Simulation summary

| Compound | System | Functional | Remark | Result |
|---|---|---|---|---|
| the gas-phase dissociative ionization e⁻ + AsCl2(hmds) → AsCl(hmds)⁺ + Cl + 2 e⁻ | hmds: bis(trimethylsilyl)amido | PBE0-D3(BJ)//ωB97X-D3(BJ) | not checked against measurements | 0 K thermochemical threshold energy 9.94 eV |
| reactant complex of the gas-phase ligand exchange Cu(P(CH3)3)(acac) + AlCl3 → Cu(P(CH3)3)Cl + Al(acac)Cl2 | singlet; acac: acetylacetonate | r2SCAN-D4//ωB97X-D3(BJ) | not checked against measurements | H(298 K) − ΣH(free reactants, 298 K) -203.0 kJ mol⁻¹ |
| individual Re atom on an uncovered GaN(101̄0) substrate | - | transition-state theory on PBEsol with r2SCAN+rVV10's prefactor | the same calculation in r2SCAN+rVV10 missed its lab check on barriers; the adatom is metastable, as it's lower once it enters or rearranges the surface; assumes that the spin changes freely along the path | jump rate per path along the easiest diffusion direction at 25 °C 2.3e-08 s⁻¹; jump rate per path along the easiest diffusion direction at 100 °C 0.00030 s⁻¹; jump rate per path along the easiest diffusion direction at 250 °C 15 s⁻¹; jump rate per path along the easiest diffusion direction at 400 °C 5900 s⁻¹ |
| α-quartz SiO₂ | Tc-on-Si substitution, total spin moment of 3 μB in the 0 charge state and 4 μB in the -1 charge state | hybrid DFT (HSE06) | such barriers missed their lab check, and real ones can be far lower | electron capture barrier from Marcus theory (initial charge state 0) 0.25 eV; Eb (Marcus), hole capture, q = -1 1.81 eV |